First-principles data

Crystal, Symmetry, System, Method, Remark, Result
cubic ZnAgHfMg, F4̄3m, -, r2SCAN, without LO-TO splitting, top optical phonon 247 cm-1
rhombohedral aluminium monoxycarbide (Al₂CO), R3̄m, -, HSE06, -, calculated smallest direct gap 1.763 eV
trigonal Ni₃Pt₅Ir, P31m, -, PBEsol, -, bulk modulus 266 GPa
trigonal ZrHfN, P3m1, -, PBEsol, without LO-TO splitting, top optical phonon 515 cm-1
tetragonal MgK₂GeSe₄, I4̄2m, -, MS-B86bl, -, energy of formation -1.0 eV/atom
monoclinic Hf₂Na₂O₅, C2/m, "+1.5% [100] uniaxial strain, lateral dimensions fixed", r2SCAN, -, lowest optical phonon at the zone centre (negative if imaginary) 41.33 cm⁻¹; mean electronic relative permittivity 2.890; long-wavelength refractive index (mean over directions) 1.700
cubic TaSc₆SbO₂, Fm3̄m, with the lattice vectors of Sc₆TaNbO₂, WC, -, density of states within about 0.2 eV of the Fermi level 1.204 states/eV per atom
tetragonal CoTi₂, I4/mmm, at a pressure of 8 GPa, HISS, -, lowest optical phonon at the zone centre (negative if imaginary) 253.8 cm⁻¹